Simulation summary

tetragonal Ru2IrGa3 intermetallic (P4/mmm, #123) by r²SCAN => reflectivity for light of wavelength 450 nm 42 %, reflectivity for light of wavelength 550 nm 38 %, reflectivity for light of wavelength 633 nm 35 %, reflectivity for light of wavelength 650 nm 35 %
hexagonal Sc3Co2In4 intermetallic (P-6, #174) by r²SCAN => compression modulus 83 GPa
hexagonal Mg3Rh2IrSn3 intermetallic (P-62m, #189) by r²SCAN => Rh 4d projected DOS at the Fermi level (states/eV per Rh atom) 0.61, Ir 5d projected DOS at the Fermi level (states/eV per Ir atom) 0.68, Sn 5s projected DOS at the Fermi level (states/eV per Sn atom) 0.068, Sn 5p projected DOS at the Fermi level (states/eV per Sn atom) 0.39
monoclinic Ca2GaSi (calcium gallium silicide) (P2_1/m, #11) by r²SCAN => plasma energy 2.58 eV, vF,rms 4.21 ×10⁵ m/s, bulk resistivity × electron mean free path 32.9 ×10⁻¹⁶ Ω m², ωp,min 1.71 eV, maximum Drude plasma frequency 3.12 eV, ρ0λ along the best axis 24.7 ×10⁻¹⁶ Ω m²
monoclinic C14H9Cu2N5S2 (P2_1, #4) by r²SCAN+rVV10 => m*_DOS,h 3.6 m_e, effective density of states for holes at T = 300 K 1.7e+20 cm⁻³, energy offset between the first and second valence bands 0.00 eV
Cs2SeBr4 (I4/mmm) by r²SCAN+rVV10 => average Bader volume of Cs 38.3 Å^3, average Bader volume of Se 28.5 Å^3, average Bader volume of Br 39.4 Å^3
MnTi4Te8 (C2/m) by r²SCAN+rVV10 => density 6.21 g/cm³
rhombohedral SrAl3Ge3 (strontium aluminum germanide) (R-3, #148) by r²SCAN => ρλ product along the least favorable axis 67.6 ×10⁻¹⁶ Ω m²
tetragonal SrRu2Ge2 (strontium ruthenium germanide) (I4/mmm, #139) by r²SCAN => ρλ product along the least favorable axis 28.9 ×10⁻¹⁶ Ω m²
CsCeAuS3 (P21/m) by r²SCAN+rVV10 => cell volume per atom 28.7 A^3/atom
monoclinic tungsten difluoride dioxide (Cc, #9) by r²SCAN+rVV10 => SOC-corrected cohesive energy 5.73 eV per atom
monoclinic InUS4 (indium uranium sulfide) (P2/m, #10) by r²SCAN+rVV10 shifted to the HSE06 gap => computed absorption onset relative to the band gap 0.50 eV, direct absorption onset at α = 10 μm⁻¹ 3.25 eV, direct-transition absorption coefficient α(589 nm) 0.00 per μm, photovoltaic efficiency limit of a 0.5 μm film from direct optical transitions 6.3 %
monoclinic RbNa2Te4 (rubidium sodium telluride) (C2/c, #15) by r²SCAN+rVV10 => plasma energy 3.82 eV, vF,rms 7.51 ×10⁵ m/s, bulk resistivity × electron mean free path 29.0 ×10⁻¹⁶ Ω m², ωp,min 0.73 eV, maximum Drude plasma frequency 5.08 eV, ρ0λ along the best axis 17.7 ×10⁻¹⁶ Ω m²
RbPaTe3 (P63/mmc) by r²SCAN+rVV10 => cell volume per atom 41.0 A^3/atom
Ni3PS (P21/m) by r²SCAN => formation energy -0.44 eV per atom
orthorhombic LiLa2ThS5 (lithium lanthanum thorium sulfide) (Cmc2_1, #36) by r²SCAN => computed electronic band gap 0.00 eV
Y4GeTeS2 (P2/m) by r²SCAN => g(EF) 0.32 per eV per atom
cubic Cu3Ru4O12 (copper ruthenium oxide) (Im-3, #204) by r²SCAN+U => reflectivity for light of wavelength 450 nm 35 %, reflectivity for light of wavelength 550 nm 31 %, reflectivity for light of wavelength 633 nm 31 %, reflectivity for light of wavelength 650 nm 31 %
triclinic AgCu2PuCl8 (silver copper plutonium chloride) (P-1, #2) by r²SCAN+rVV10 => formation energy -1.29 eV per atom
rhombohedral Hf3Cr2Mn7 intermetallic (R-3m, #166) by r²SCAN => maximum sphere-projected spin moment 3.10 μB
SrY2Ag (P4mm) by r²SCAN => g(EF) 0.49 per eV per atom
orthorhombic CsLa2CuSeS3 (Cmcm, #63) by HSE => computed min. direct gap 1.92 eV, computed band gap including spin-orbit coupling 1.85 eV
hexagonal Y3Mg3RhAl2 intermetallic (P-62m, #189) by r²SCAN => rhodium electric field gradient (Vzz) -1.82 ×10²¹ V/m², quadrupole asymmetry parameter for rhodium 0.00, aluminum electric field gradient (Vzz) -1.20 ×10²¹ V/m², quadrupole asymmetry parameter for aluminum 0.00, absolute value of eQV_zz/h at the aluminum nucleus 4.25 MHz, highest Al NQR frequency 1.28 MHz
NaLi2NpI6 (R3) by r²SCAN+rVV10 shifted to the HSE06 gap => direct absorption onset at α = 1 μm⁻¹ 4.48 eV, computed absorption onset relative to the band gap 0.98 eV, direct absorption onset at α = 10 μm⁻¹ 4.62 eV, direct-transition absorption coefficient α(589 nm) 0.00 per μm, photovoltaic efficiency limit of a 0.5 μm film from direct optical transitions 0.3 %